First-principles data

tetragonal Ba4PbZr5O15 (#123)
functional: PBE
E_f: -3.15 eV atom⁻¹

ordered In0.5Ga0.5Se, nanosheet
functional: BLYP
CBM depth below vacuum: 4.60 eV

K6ZnS4 (P63mc)
functional: PBE
atomic volume: 29.7 A^3/atom

orthorhombic MnCoNi2 (#47)
functional: r2SCAN
net magnetization: 0.00 μB per atom

monoclinic MnFe2Pd3Ni6 (#6), +0.75% uniaxial deformation along [001]
functional: MACE-MPA-0 (machine-learned potential)
atomic volume: 12.6 A^3/atom

tetragonal FeMn2Ni (#123)
functional: LDA
incompressibility: 322 GPa

hexagonal manganese sulfide (#194), -2.4% uniaxial deformation along [11-20]
functional: HSE03
net magnetization: 0.00 μB per atom

Sc2SeTe2, nanosheet, uniaxially strained in-plane by +3%, normal to a shortest lattice vector, remaining dimensions unchanged
functional: optB88-vdW
remark: doubtful
ionization energy: 5.24 eV

orthorhombic scandium(III) selenide (#62), under biaxial strain of -2% in the (100) plane
functional: PBE0
computed E_gap: 1.66 eV
expt.: unstrained Sc2Se3 (Fddd): band gap = 2.13 eV

tetragonal B2NAs (#115)
functional: GFN1-xTB (tight binding)
lowest Γ-point phonon frequency excluding acoustic modes (imaginary reported as negative): 310.5 cm^-1

trigonal TaWS2Se2 (#156), under biaxial strain of +1.5% in the (0001) plane
functional: rVV10
remark: doubtful: the average over energy may be far from the value at the Fermi level itself, and can even change the other way
near-Fermi-level density of states (DOS, window half-width ≈ 0.2 eV): 0.475 states/eV per atom

tetragonal CaCdSn2 (#123), under biaxial strain of +1.2% in the (001) plane
functional: revTPSS
near-Fermi-level density of states (DOS, window half-width ≈ 0.2 eV): 0.387 states/eV per atom
strain energy Es: 0.918 meV/atom
average in-plane stress (tensile positive): 1.007 GPa

monoclinic W3NbGeSi7 (#8)
functional: PBEsol
E_f: -0.44 eV atom⁻¹

InGa5As6 (P3m1), -3% uniaxial strain along [0001]
functional: r2SCAN
remark: without LO-TO splitting
highest optical phonon frequency at Γ: 289 cm^-1

orthorhombic MgPb (#51), under biaxial strain of +3% in the (001) plane
functional: r2SCAN
remark: doubtful
⟨vF⟩: 11.25 10⁵ m/s
strain energy Es: 7.827 meV/atom

Al2SeS (P-6m2), +2.25% biaxial strain in the (0001) plane
functional: revPBE+D3(BJ)
strain energy Es: 8.844 meV/atom
average in-plane stress (tensile positive): 2.781 GPa